r2SCAN + spin-orbit coupling predicts that antiperovskite rubidium auride oxide has a valence split off energy of 0.004 eV, a valence spin splitting of 0.00 meV, a valence spin splitting coefficient α of 0.00 eV Å, a conduction spin splitting of 0.00 meV and a conduction spin splitting coefficient α of 0.00 eV Å.
r2SCAN + spin-orbit coupling gives Ag3Ga2AlSe6 [I-4] a valence split off energy of 0.21 eV, a valence spin splitting of 34 meV, a valence spin splitting coefficient α of 0.38 eV Å, a conduction spin splitting of 0.00 meV and a conduction spin splitting coefficient α of 0.06 eV Å.
r2SCAN + spin-orbit coupling predicts that CsAgCdTe2 [I-4m2] has a valence split off energy of 0.68 eV, a valence spin splitting of 0.00 meV, a valence spin splitting coefficient α of 0.06 eV Å, a conduction spin splitting of 0.00 meV and a conduction spin splitting coefficient α of 0.18 eV Å.
r2SCAN + spin-orbit coupling gives CaYAsSe [R3m] a valence split off energy of 0.31 eV, a valence spin splitting of 0.00 meV, a conduction spin splitting of 0.00 meV and a conduction spin splitting coefficient α of 0.12 eV Å.
r2SCAN + spin-orbit coupling predicts that Au3VSe4 [P-43m] has a valence split off energy of 0.048 eV, a valence spin splitting of 0.00 meV and a conduction spin splitting of 0.00 meV.
r2SCAN + spin-orbit coupling predicts that Zn3BeS4 [I-42m] has a valence split off energy of 0.064 eV, a valence spin splitting of 0.00 meV and a conduction spin splitting of 0.00 meV.
r2SCAN + spin-orbit coupling predicts that Rb2SiCl6 [Fm-3m] has a valence split off energy of 0.070 eV, a valence spin splitting of 0.00 meV, a valence spin splitting coefficient α of 0.00 eV Å, a conduction spin splitting of 0.00 meV and a conduction spin splitting coefficient α of 0.00 eV Å.
r2SCAN + spin-orbit coupling predicts that MgBeSe2 [I-42d] has a valence split off energy of 0.40 eV, a valence spin splitting of 0.00 meV and a conduction spin splitting of 0.00 meV.
r2SCAN + spin-orbit coupling predicts that RaBe2P2 [I4/mmm] has a valence split off energy of 0.30 eV, a valence spin splitting of 0.00 meV, a valence spin splitting coefficient α of 0.00 eV Å, a conduction spin splitting of 0.00 meV and a conduction spin splitting coefficient α of 0.00 eV Å.
r2SCAN + spin-orbit coupling gives Na3AsSe4 [I-43m] a valence split off energy of 0.23 eV, a valence spin splitting of 0.00 meV and a conduction spin splitting of 0.00 meV.
r2SCAN + spin-orbit coupling predicts that wurtz-kesterite Li2ZnSnS4 has a valence split off energy of 0.071 eV, a valence spin splitting of 0.00 meV and a conduction spin splitting of 0.00 meV.
r2SCAN + spin-orbit coupling predicts that chalcopyrite MgSnAs2 has a valence split off energy of 0.30 eV, a valence spin splitting of 1 meV, a valence spin splitting coefficient α of 0.10 eV Å, a conduction spin splitting of 0.00 meV and a conduction spin splitting coefficient α of 0.06 eV Å.
r2SCAN + spin-orbit coupling gives YCuTe2 [P3m1] a valence split off energy of 0.65 eV, a valence spin splitting of 0.00 meV and a conduction spin splitting of 0.00 meV.
r2SCAN + spin-orbit coupling predicts that Ra2InSbO6 [Fm-3m] has a valence split off energy of 0.018 eV, a valence spin splitting of 0.00 meV, a valence spin splitting coefficient α of 0.00 eV Å, a conduction spin splitting of 0.00 meV and a conduction spin splitting coefficient α of 0.00 eV Å.
r2SCAN + spin-orbit coupling predicts that CuInSnSe4 [I-4] has a valence split off energy of 0.18 eV, a valence spin splitting of 0.00 meV, a valence spin splitting coefficient α of 0.07 eV Å, a conduction spin splitting of 0.00 meV and a conduction spin splitting coefficient α of 0.17 eV Å.
r2SCAN + spin-orbit coupling predicts that K2Cd2OSe2 [C2/m] has a valence split off energy of 0.23 eV, a valence spin splitting of 0.00 meV, a valence spin splitting coefficient α of 0.00 eV Å, a conduction spin splitting of 0.00 meV and a conduction spin splitting coefficient α of 0.00 eV Å.